{"compound": "Rh7Ga", "space_group": "Fm-3m", "system": "+0.8% uniaxial strain along [001]", "method": "DFT-r2SCAN", "lowest optical phonon at the zone centre (negative if imaginary) [cm⁻¹]": 110.9}
{"compound": "Ta2TiN3", "space_group": "Cm", "method": "PET-OMAD-S (machine-learned potential)", "lowest optical phonon at the zone centre (negative if imaginary) [cm⁻¹]": 156.2}